Formula, Space group, System, Method, Remark, Result
CH3O on the (110) surface of molybdenum precovered with 1.7 C6H6 species per nm², -, lateral cell area: 1.75 nm², RPBE//rev-vdW-DF2, the same calculation in rev-vdW-DF2 missed its lab check on clean surfaces; the clean surface's cell may differ in width, ΔΔE_ads vs. clean surface (positive = weaker binding) 0.29 eV
"(Sc, W) co-doped monoclinic Hf0.5Zr0.5O2 (P21/c) with 12.5% Sc and 6.25% W on the cation sites", -, "zero pressure, one Hf13Zr13Sc4W2O64 SQS", GGA-PBEsol, -, "mean static dielectric constant at fixed strain 20.5; smallest principal component of the clamped static dielectric tensor 16.6; intermediate principal static dielectric constant at constant strain 21.3; largest principal low-frequency dielectric constant, clamped (fixed strain) 23.6"
Ni(dmap)2 + CH3 → Ni(CH3N(CH3)CH2CH(CH2)O)(dmap) + CH4 in the gas phase, -, dmap: 1-dimethylamino-2-propoxide, PW6B95-D3(BJ)//ωB97X-D3(BJ), the same calculation in ωB97M-V missed its lab check on activation energies, activation enthalpy at 298 K relative to the separated reactants on the doublet surface 44.1 kJ/mol
the transition state of the gas-phase addition Mo((CH3)3CN)2Cl2 + HI → Mo((CH3)3CNH)((CH3)3CN)Cl2I, -, singlet path, ωB97X-D3(BJ), -, r_H–I (breaking bond) 1.79 Å; H–I Mayer BO (bond being broken) 0.69; Mo···I separation in the nascent bond 3.49 Å; Mayer's bond order for the nascent molybdenum-iodine bond 0.28; H···N separation in the nascent bond 1.45 Å; Mayer's bond order for the nascent hydrogen-nitrogen bond 0.21
beta-yttrium fluoride, -, "Ar interstitial (Ar_i), μ_i = μ_i(pure element) for every species", r2SCAN with HSE06 band edges, a lower state may be missing; not checked against measurements, formation energy with the Fermi level at midgap 5.16 eV; favoured charge state with the Fermi energy at the middle of the band gap 0.00 e
vanadium (V), #229, under [100] uniaxial tensile stress, r²SCAN, past the first instability in r2SCAN, dilatation at 7.5% applied strain in tension 2.4 %; dilatation at 10% applied strain in tension 3.3 %; dilatation at 12.5% applied strain in tension 4.1 %; dilatation at 15% applied strain in tension 4.9 %; dilatation at 17.5% applied strain in tension 5.5 %; dilatation at 18.8% applied strain in tension 5.7 %
"Si(111), with one OH on each top Si atom", -, "band of the antisymmetric Si-O stretch of O bonded to two Si (one mode per cell) at the reacting site after the step O-H* + SiMe3(NMe2) → O-SiMe3* + HNMe2, 1.2 nm² cell", rev-vdW-DF2, not checked against measurements; an idealized termination; the product may have lower forms, infrared intensity per cell for polarization perpendicular to the surface 290 km/mol
4H-SiC, P63mc, "Ag on Si's site, 4H polytype, charge +1, spin 1, on the hexagonal site of Si, about C1 symmetry, nucleus: Ag with 4 C at 2.12 to 2.15 Å, part of the defect, 2.14 Å from the atom with the most spin", DD-PBE0 on HSE06 geometries, "transition-metal guests' couplings missed their lab check; the orbital term is left out, and may be large", b(¹⁰⁷Ag) (A∥ = a + 2b) 9.88 MHz
P at an Mo site in a-Mo2C, -, unweighted average over sites, RPBE on r2SCAN geometries, not checked against measurements; a learned potential made the glass; some hops end in hardly any well; some hops don't start from their lowest state; sites were chosen for an easy hop of the host's atom, ΔE‡ for the hop into a neighboring Mo vacancy 0.95 eV
amorphous SiO2 with 4.1 OH per nm², -, "band of the bend of OH bonded to Si (one mode per cell) at the reacting site before the step O-H* + (O)2HfCl2* → (O)3HfCl* + HCl (earlier: HfCl4 binds at O-H and loses Cl as HCl, then the grafted group loses Cl as HCl to another O-H), 1.5 nm² cell", rev-vdW-DF2, "not checked against measurements; one small patch, and a learned potential made the glass", infrared intensity per cell for polarization perpendicular to the surface 21 km/mol
β-Si3N4(10-10) with NH2 and NH coverages of 4.5 and 4.5 nm⁻², -, "recoil ejection of N from the surface, outward normal impulse on the nitrogen atom, bound to the surface via 3 silicon neighbors and recessed 2.70 Å from the highest atom, recoil energy 17.59 eV, one trajectory in a 1.32 nm² cell at 0 K", r2SCAN molecular dynamics, -, kinetic energy of the nitrogen atom's motion normal to the surface at 3.53 fs into the trajectory 15.58 eV; kinetic energy of the nitrogen atom's motion normal to the surface at 7.42 fs into the trajectory 11.37 eV; kinetic energy of the nitrogen atom's motion normal to the surface at 11.32 fs into the trajectory 6.82 eV; kinetic energy of the nitrogen atom's motion normal to the surface at 17.73 fs into the trajectory 3.16 eV; kinetic energy of the nitrogen atom's motion normal to the surface at 26.86 fs into the trajectory 1.93 eV; kinetic energy of the nitrogen atom's motion normal to the surface at 37.25 fs into the trajectory 1.58 eV
hexagonal lanthanum oxide, -, "Cu atom occupying a La lattice site (Cu_La), net magnetization 0 μB (q = 0), 1 μB (q = -1)", r²SCAN, "it has rearranged away from the named sites; such barriers missed their lab check, and real ones can be far lower", "classical electron capture barrier at charge 0 from the configuration coordinate diagram 0.88 eV; Marcus-theory energy barrier to electron capture, initial charge 0 0.84 eV"
amorphous InGaO_x (In/Ga = 1/2), -, "O atom (bonded to 3 Ga; 2.90 Å from the defect) at an O vacancy (charge 0; the missing O was bonded to 3 Ga; nearest metals Ga at 1.6 Å, Ga at 1.7 Å, Ga at 2.3 Å, Ga at 2.9 Å and Ga at 3.1 Å)", LAK on r2SCAN geometries, such values missed their lab check; a learned potential made the glass, ¹⁷O quadrupolar coupling constant C_Q 5.13 MHz
rhombohedral LaAlO3, R-3c, "Si migration by the interstitial mechanism, path: the lowest for long-range travel, charge +4", r²SCAN, "rough, as the host's stress is far from linear; depends on the cell's size; a rival form or path lies close; it may have changed its form; not checked against measurements", "diffusion barrier for the most favourable orientation under uniaxial [100] loading, strain +1% 1.174 eV"
gaseous B2(OH)4, -, name: tetrahydroxydiboron, binary-encounter-Bethe (BEB) theory on G0W0 levels//ωB97X-D3(BJ), not checked against measurements, electron-impact ionisation rate coefficient for Maxwellian electrons at kT = 2 eV 1.1e-16 m³/s; electron-impact ionisation rate coefficient for Maxwellian electrons at kT = 3 eV 1.2e-15 m³/s; electron-impact ionisation rate coefficient for Maxwellian electrons at kT = 5 eV 1e-14 m³/s; electron-impact ionisation rate coefficient for Maxwellian electrons at kT = 10 eV 6.2e-14 m³/s
SiCl4* → SiCl3* + Cl* step on Ni/Si-terminated NiSi(111) carrying 1.9 preadsorbed acetylacetonate (acac) ligands per nm², -, "1.54 nm² cell, acac: acetylacetonate", rev-vdW-DF2, "this method missed its lab check on clean surfaces' barriers; the barrier may be too low, as DFT didn't follow the whole path", activation energy from the adsorbed reactant 0.82 eV; E_TS relative to the gas-phase reactant 0.31 eV
CuAu-I AlGaAs2, -, "vanadium atom occupying a Ga lattice site, atomically ordered alloy", HSE, this method missed its lab check on levels, full width at half maximum of the emission band at 300 K for hole capture at charge -1 0.24 eV
"a-HfO2 with each replaced O exchanged for 2 Cl, 2.5 per nm², starting from the bare surface", -, "recoil ejection of HfCl from the surface, outward-normal kick to the whole HfCl group incl. shared ligands, 3 Hf-O, 3 Hf-Cl and 1 Cl-Hf bonds to the surface, Hf 3.63 Å below the highest atom, 1.19 nm² cell, 0 K", r²SCAN, a learned potential made the glass, average Bader charge on the bonded Cl neighbours prior to recoil -0.68 e; average Bader charge on the bonded Hf neighbours prior to recoil 2.62 e; average Bader charge on the bonded O neighbours prior to recoil -1.27 e
aqueous-phase [Ba(C6H4O2)(H2O)6], -, "dodecahedral, singlet, ligand bound by 2 phenolic O; ligand, in any protonation state: catecholate", B3LYP-D4/C-PCM with 12 explicit outer waters, -, "mean bond length from Ba to the ligand's phenolic O 2.723 Å; average Ba–O distance to the coordinated water molecules 2.902 Å; number of H-bonds donated to outer-shell waters 11; hydrogen-bond number N_HB (donor: outer waters, acceptor: solute) 8"
gas-phase reaction WH(O)Cl3 + H2 → WH2(O)Cl2 + HCl, -, -, ωB97X-D3(BJ), -, "R_W–Cl (reacting bond in reactant 1) 2.27 Å; Mayer bond order of the reacting W-Cl bond in the first reactant 1.13; Hirshfeld atomic charge on tungsten in reactant 1 0.64 e; r_H–H (reacting bond, reactant 2) 0.76 Å; H-H Mayer bond order (reacting bond, second reactant) 1.00"
Ag at the Mo(110)/Si-terminated 3C-SiC(111) coincidence interface, -, "interfacial solute density of one atom per 0.84 nm², 6:5 surface cells in coincidence at 19.5°, SiC side strained by 2.3% and 0.2%", r²SCAN, "not checked against measurements; an idealized interface, with no sites tried inside the SiC", free-surface segregation energy of a solute from a substitutional site in bulk Mo to the Mo fracture surface (negative if bound) -1.96 eV
tetragonal SnO2 (P42/mnm) with 2.08% of the O atoms replaced by I (1.1×10²¹ cm⁻³), -, "supercell with periodic neutral dopants, lattice constants from r2SCAN for the undoped host, m site, no spin-orbit", r²SCAN, "the same calculation in HSE06 missed its lab check; another form is close in energy, and other methods may prefer it; the Fermi level is uncertain", "Fermi level with the valence band maximum set to zero 3.259 eV; increase in the optical gap ΔE_g,opt 1.665 eV"
cubic yttrium oxide, #206, "Ni atom occupying an Y lattice site (Ni_Y), charge -2, spin 1/2, on the Y site with 6 O at a mean 2.28 Å, about C1 symmetry, nucleus: Ni with 3 O at 2.01 to 2.06 Å, part of the defect and with the most spin", r2SCAN on HSE06 geometries, -, Voronoi spin population of the atom 1.010 electrons
zinc-blende ZnSe, F-43m, "interstitial H, net spin 1 μB at charge 0 and 0 μB at charge -1", HSE, "one charge is never the lowest (negative U); from an extrapolated curve; such barriers missed their lab check, and real ones can be far lower", "height of the crossing point above the initial-state minimum in the configuration coordinate diagram, hole capture at q = -1 0.13 eV"
hydroxylated m-ZrO2(001) (7.5 μ-OH per nm²), -, "band of the Zr-O stretch of OH bonded to two Zr (mixed with the bend of OH bonded to two Zr; one mode per cell) at the reacting site after the step O-H* + MoO2Cl2 → O-MoO2Cl* + HCl, A_cell = 1.1 nm²", GGA-PBEsol, "such values missed their lab check in r2SCAN+rVV10; the product may have lower forms; less sure, as it couples to atoms that were held", harmonic vibrational wavenumber ν̃ 504 cm⁻¹
amorphous In-Ga-Zn-O (In:Ga:Zn = 1:2:1), -, "O atom (bonded to 2 In and 1 Ga; 3.48 Å from the defect) at interstitial H (charge -1; as H on metal; nearest metals Zn at 1.6 Å, Zn at 1.8 Å, Zn at 2.9 Å, In at 3.3 Å and Ga at 3.5 Å)", r²SCAN, such values missed their lab check; a learned potential made the glass; usually not the lowest form at this charge; includes a lasting rearrangement of the glass, ¹⁷O quadrupolar coupling constant C_Q 5.37 MHz; asymmetry parameter η of the electric field gradient tensor 0.28
gallium vacancy near the interface of SiO2 with the two polar faces of Al0.25Ga0.75N, -, "3.9 Å deep in Al0.25Ga0.75N from interface 2, the N-polar (000-1) face of Al0.25Ga0.75N in contact with SiO2, 4-fold N coordinated", TASK, one site in one model; the defect moves or rebonds away from this site; not converged with the cell's size; a broken-symmetry spin state; the same calculation in HSE06 missed its lab check, U_eff = E(q+1) + E(q−1) − 2E(q) at q = +2 0.33 eV
copper dialuminide (CuAl2), #140, "freestanding 0.8-nm-thick (100)-oriented thin film, 8-layer slab, Al-terminated on both sides, outermost Al–Al interlayer spacing 1.09 Å before relaxation, ordered Cl adlayer on the top surface at 3.5 atoms/nm²", RPBE on rescaled r2SCAN geometries, not checked against measurements, "surface binding energy per adsorbed Cl atom with respect to ½ Cl2 (negative if favourable, not ZPE-corrected) -2.15 eV"
the reaction Ru(Me-amd)2(CO)2* → Ru(CH3NC(CH3)NCH2)(Me-amd)(CO)2* + H* on Ru(0001) precovered with 5.7 CO per nm², -, "1.59 nm² cell, Me-amd: N,N'-dimethylacetamidinate", RPBE//rev-vdW-DF2, "the reactant is unbound in this method, so this means little", activation energy from the adsorbed reactant 0.62 eV
β-Ga2O3, C2/m, "Hf on Ga's site next to interstitial O, in its lowest form at each charge", DD-r2SCAN, not checked against measurements, "relaxation volume ΔV_rel of the +1 charge state, Fermi energy at the valence band edge 14.7 Å3; relaxation volume in charge state +1 with the Fermi level at the conduction band minimum 21.8 Å3; strain derivative of the defect formation energy, dE_f/dε, for biaxial tension in the (001) plane, q = +1, E_F at the VBM -222 meV/%; slope of defect formation energy vs. tensile strain, uniaxial stress along [100], charge +1, Fermi level at the valence band edge -28 meV/%"
the aqueous cleavage of the B-N bond of B(NH2)(OH)-NHB(NH2)2 (a cluster model of boron nitride) by HF, -, "3 further explicit waters, etchant at 1 mol/L, associative path", LC-ωPBE-D3(BJ)/SMD//B3LYP-D4, "this method missed its lab check; the change with temperature is unreliable; probably overstates the barrier, as another protonated group would leave first", "log₁₀(k_TST/s⁻¹) per bond (80 °C, [etchant] = 1 M) 5.9"
palladium monosilicide (PdSi), #62, "cleavage along the (100) plane, MnP-type structure, axes b < a < c, a corrugated cut whose sides interlock by 0.03 Å, with Pd outermost on both sides, reconstructed in a cell of 6.13 × 6.91 Å", r2SCAN+rVV10 on r2SCAN geometries, not checked against measurements, ideal work of separation to form two relaxed surfaces in the most favorable configuration found with r2SCAN 3.54 J m⁻²